Computed values

Task: estimate the DFT-HSE06 result for a (110)-oriented V₈Co surface (#139) (12.3 Å film).
Answer: DOS within ~0.2 eV of EF 0.735 states/eV per atom

Q: What does PET-OMat-S (machine-learned potential) give for Co₂PtAl₃ (#10)?
A: The Voigt–Reuss–Hill shear modulus is 57.87 GPa, the VRH Young's modulus is 155.9 GPa, the Hill-averaged Poisson ratio is 0.347, the longitudinal sound speed in the polycrystalline material is 5.377 km s⁻¹, the aggregate shear-wave velocity VS is 2.602 km s⁻¹ and the Debye temperature from elastic constants is 372.6 K.

Q: What does DFT-HSE06 give for the (100) surface of HfNbSn (I4/mmm) (8.0 Å film) (remark: doubtful: it includes the strain energy of another functional's geometry)?
A: The γ_surf is 2.14 J/m2.

Task: estimate the PBEsol+DMFT result for the point defect Os_Ru in RuSn₂ (#140) (12.5% Os).
Answer: max. long-lived d moment (PM state) 0.129 μB and largest instantaneous d-shell magnetic moment 1.455 μB

Task: estimate the DFT-HSE06 result for the (100) surface of CaPt3Si (I4mm) (6.0 Å film).
Answer: work function Φ 4.12 eV

Task: estimate the DFT-r2SCAN result for a neutral Zr vacancy (next to 2 C and 4 N) in Hf6Zr2CN7 (Pmmm) (32-atom cell).
Answer: average outward breathing displacement of the defect's nearest neighbours 0.056 Å and largest atomic shift in the host crystal 0.127 Å

Q: What does HISS give for Hf₂NiSi₃ (#69)?
A: The DOS within ~0.4 eV of EF is 0.181 states/eV per atom.

Task: estimate the DFT-r2SCAN result for Ti₂In₃Al₃ (#47).
Answer: calculated band gap 0.00 eV